{"compound": "Ti2GeSi3", "space_group": "C222", "system": "+2.4% uniaxial strain along [001]", "method": "LDA", "density of states N(E) averaged over approximately EF ± 0.4 eV [states/eV per atom]": 0.380}
{"compound": "κ-carbide Co3AlC", "system": "shear strain of +3% between the [110] and [001] directions", "method": "PBEsol", "remark": "doubtful", "density of states N(E) averaged over approximately EF ± 0.2 eV [states/eV per atom]": 0.496}